First-principles data

Co3Ni4Pd intermetallic (space group P2/m, No. 10); DFT (PBEsol); ΔHf: 0.03 eV atom⁻¹
C2P4O4Se3 (space group C2/c, No. 15); DFT-LDA (remark: doubtful: it includes the strain energy of another functional's geometry); ΔHf: -0.64 eV atom⁻¹
Sr2IrZn intermetallic (space group P21/m, No. 11); DFT-LDA (remark: doubtful: it includes the strain energy of another functional's geometry); ΔHf: -0.20 eV atom⁻¹
VPt4 (space group C2/m); DFT (PBEsol); ΔHf: -0.38 eV atom⁻¹
ordered Sr0.75Ca0.25O (space group Pm-3m, No. 221); TM; ΔHf: -2.86 eV atom⁻¹
Pt4Zn3Al intermetallic (space group I4/mmm, No. 139); r2SCAN meta-GGA; ΔHf: -0.76 eV atom⁻¹
BaMg2Ag4 intermetallic (space group I4/mmm, No. 139); SevenNet-0 (machine-learned potential); ΔHf: -0.23 eV atom⁻¹
Hf2Ga3 (space group Cmcm); MS-PBEl; ΔHf: -0.46 eV atom⁻¹
copper manganese iodide Cu2MnI4 (space group Fmm2, No. 42); r2SCAN meta-GGA; ΔHf: -0.60 eV atom⁻¹
scandium indium gallium oxide Sc2InGaO6 (space group R3, No. 146); DFT (PBEsol); ΔHf: -2.68 eV atom⁻¹
Hg2TlAlCl4 (space group Cm); AM05 (remark: doubtful: it relaxed to a cell whose proportions differ from the given one's by over 8%); ΔHf: -1.09 eV atom⁻¹
GaAl3Ru4Mn4Nb4 (space group P-43m, No. 215); PET-OMat-S (machine-learned potential); ΔHf: -0.37 eV atom⁻¹
TiPd7 (space group P-6m2); r²SCAN+rVV10 (remark: doubtful: it includes the strain energy of another functional's geometry); ΔHf: -0.34 eV atom⁻¹
Sc3Au2Zn2In2 intermetallic (space group Cm, No. 8); HSE06 hybrid DFT; ΔHf: -0.58 eV atom⁻¹
AgIn2Br7 (space group R-3m); DFT (PBEsol); ΔHf: -0.56 eV atom⁻¹
BeHg2SeTe2 (space group P3m1, No. 156); PET-OMat-S (machine-learned potential); ΔHf: -0.13 eV atom⁻¹
ZrNiGeAs (space group P4/nmm, No. 129); r2SCAN meta-GGA (remark: doubtful: it includes the strain energy of another functional's geometry); ΔHf: -0.75 eV atom⁻¹
C2H5F6N2Sb (space group P21/c); rVV10; ΔHf: -1.20 eV atom⁻¹
Pb2Mg2SSe3 (space group P3m1, No. 156); HSE06 hybrid DFT; ΔHf: -0.90 eV atom⁻¹
Hg2NI (space group P63/mmc, No. 194); DFT (PBEsol); ΔHf: 0.15 eV atom⁻¹
CaSrSi4O10 (space group P1, No. 1); r2SCAN meta-GGA; ΔHf: -3.12 eV atom⁻¹
strontium telluride Sr4Te3 (space group R-3m, No. 166); r²SCAN+D3(BJ)-ATM; ΔHf: -1.71 eV atom⁻¹
SnHfS2Te2 (space group Imma, No. 74); DFT-LDA (remark: doubtful: it includes the strain energy of another functional's geometry); ΔHf: -0.65 eV atom⁻¹
iridium platinum nickel silicide IrPtNiSi3 (space group Pmm2, No. 25); DFT (PBEsol); ΔHf: -0.43 eV atom⁻¹